compound	symmetry	system	method	result
NiSi₂Ta	No. 139	pressurized to 2.5 GPa	LDA	average DOS within approximately ±0.2 eV of the Fermi level 0.734 states/eV per atom; mean carrier speed at the Fermi energy 3.052 10⁵ m/s
Si₆VW₂	No. 69	-	GGA-PBE	average DOS within approximately ±0.2 eV of the Fermi level 0.322 states/eV per atom
Cd₃Se₃SnTe	No. 47	-	rev-vdW-DF2	average DOS within approximately ±0.2 eV of the Fermi level 0.199 states/eV per atom
potassium hexachlorotantalate(IV) (K₂TaCl₆)	No. 225	uniaxial ε_[110] = +3%, ε⊥ = 0	GGA-PBEsol	average DOS within approximately ±0.2 eV of the Fermi level 0.806 states/eV per atom; E(ε) − E(0) 0.785 meV per atom; σ_uniaxial (tensile > 0) 0.732 GPa